C20H28Cu3N4O16 [No. 2] by r2SCAN+rVV10 → first-neighbor distance r(H–O) 0.96 Å, first-neighbor distance r(N–H) 1.02 Å, first-neighbor distance r(H–C) 1.08 Å, first-neighbor distance r(C–O) 1.24 Å, first-neighbor distance r(N–C) 1.34 Å, first-neighbor distance r(Cu–O) 1.96 Å
Ba3Ir4Ga4 [No. 217] by r2SCAN → first-neighbor distance r(Ir–Ga) 2.49 Å, first-neighbor distance r(Ba–Ga) 3.24 Å
Ba2Zn2Ge [No. 12] by r2SCAN → first-neighbor distance r(Zn–Ge) 2.56 Å, first-neighbor distance r(Ba–Zn) 3.43 Å
Tl3SbCl6 [No. 14] by r2SCAN+rVV10 → first-neighbor distance r(Sb–Cl) 2.65 Å, first-neighbor distance r(Tl–Cl) 3.09 Å
CoPt6Al [P4/mmm] by r2SCAN → first-neighbor distance r(Co–Pt) 2.74 Å, first-neighbor distance r(Pt–Al) 2.74 Å, shortest Pt–Pt distance 2.74 Å
Ni3Ir [Pnma] by r2SCAN → first-neighbor distance r(Ni–Ir) 2.50 Å, shortest Ni–Ni distance 2.52 Å
Hf3Zr3CoAl2 [No. 189] by r2SCAN → first-neighbor distance r(Hf–Co) 2.56 Å, first-neighbor distance r(Zr–Al) 2.92 Å
HfMoZn4 [No. 216] by r2SCAN → shortest Zn–Zn distance 2.49 Å, first-neighbor distance r(Hf–Zn) 2.93 Å, first-neighbor distance r(Mo–Zn) 2.93 Å
Zr2CoSi [No. 38] by r2SCAN → first-neighbor distance r(Co–Si) 2.46 Å, first-neighbor distance r(Zr–Co) 2.72 Å, first-neighbor distance r(Zr–Si) 2.74 Å
Na3YPa2Se6 [No. 12] by r2SCAN+rVV10 → first-neighbor distance r(Y–Se) 2.88 Å, first-neighbor distance r(Pa–Se) 2.91 Å, first-neighbor distance r(Na–Se) 2.97 Å
Sc4SiSb [C2/c] by r2SCAN → first-neighbor distance r(Sc–Si) 2.77 Å, first-neighbor distance r(Sc–Sb) 2.99 Å
CaLaBi [I4/mmm] by r2SCAN+rVV10 → first-neighbor distance r(Ca–Bi) 3.23 Å, shortest La–La distance 3.32 Å
La3SbPO [No. 11] by r2SCAN+rVV10 → first-neighbor distance r(La–O) 2.34 Å, first-neighbor distance r(La–P) 2.93 Å, first-neighbor distance r(La–Sb) 3.26 Å
Rb3TlNp2Te6 [No. 12] by r2SCAN+rVV10 → first-neighbor distance r(Np–Te) 3.10 Å, first-neighbor distance r(Tl–Te) 3.32 Å, first-neighbor distance r(Rb–Te) 3.52 Å
Ti2Zn [No. 63] by r2SCAN → shortest Zn–Zn distance 2.76 Å, first-neighbor distance r(Ti–Zn) 2.79 Å, shortest Ti–Ti distance 2.80 Å
WPd6Cu5 [No. 65] by r2SCAN → first-neighbor distance r(Pd–Cu) 2.62 Å, first-neighbor distance r(W–Pd) 2.63 Å
LaEuBr4 [No. 15] by r2SCAN+rVV10 → first-neighbor distance r(Eu–Br) 3.09 Å, first-neighbor distance r(La–Br) 3.09 Å
C14H17ClN2 [No. 2] by r2SCAN+rVV10 → first-neighbor distance r(H–N) 1.05 Å, first-neighbor distance r(C–H) 1.08 Å, shortest C–C distance 1.39 Å, shortest N–N distance 1.45 Å, first-neighbor distance r(H–Cl) 2.06 Å
YAg2Zn2 [C2/m] by r2SCAN → shortest Zn–Zn distance 2.45 Å, first-neighbor distance r(Ag–Zn) 2.64 Å, first-neighbor distance r(Y–Zn) 3.02 Å
CaLaAu [No. 189] by r2SCAN → first-neighbor distance r(Ca–Au) 2.93 Å, first-neighbor distance r(La–Au) 3.14 Å
V3Ru4Ge [No. 47] by r2SCAN → first-neighbor distance r(Ru–Ge) 2.57 Å, first-neighbor distance r(V–Ru) 2.57 Å
triiron silicide [No. 223] by r2SCAN → shortest Fe–Fe distance 2.26 Å, first-neighbor distance r(Fe–Si) 2.53 Å
Na6CoCl8 [No. 166] by r2SCAN+U → first-neighbor distance r(Co–Cl) 2.49 Å, first-neighbor distance r(Na–Cl) 2.78 Å
TlBi2GaO6 [No. 146] by r2SCAN → first-neighbor distance r(Ga–O) 1.96 Å, first-neighbor distance r(Tl–O) 2.17 Å, first-neighbor distance r(Bi–O) 2.24 Å
Sr3RhO6 [No. 148] by r2SCAN → first-neighbor distance r(Rh–O) 1.94 Å, first-neighbor distance r(Sr–O) 2.46 Å
Mg4Cu3Au [P4/mmm] by r2SCAN → first-neighbor distance r(Mg–Cu) 2.71 Å, first-neighbor distance r(Mg–Au) 2.76 Å
ScSeI [No. 59] by r2SCAN+rVV10 → first-neighbor distance r(Sc–Se) 2.68 Å, first-neighbor distance r(Sc–I) 2.88 Å
Ca2GaSn [No. 38] by r2SCAN → first-neighbor distance r(Ga–Sn) 2.76 Å, first-neighbor distance r(Ca–Ga) 3.21 Å
AuPuO5 [No. 2] by r2SCAN → first-neighbor distance r(Au–O) 1.96 Å, first-neighbor distance r(Pu–O) 1.96 Å
CeAg2Sc2S6 [No. 12] by r2SCAN → first-neighbor distance r(Ag–S) 2.53 Å, first-neighbor distance r(Sc–S) 2.59 Å, first-neighbor distance r(Ce–S) 2.71 Å
Na2CdFeCl6 [No. 1] by r2SCAN+U → first-neighbor distance r(Fe–Cl) 2.43 Å, first-neighbor distance r(Cd–Cl) 2.58 Å, first-neighbor distance r(Na–Cl) 2.72 Å
Rb4Sc3USe8 [R-3m] by r2SCAN+rVV10 → first-neighbor distance r(Sc–Se) 2.76 Å, first-neighbor distance r(U–Se) 2.89 Å, first-neighbor distance r(Rb–Se) 3.30 Å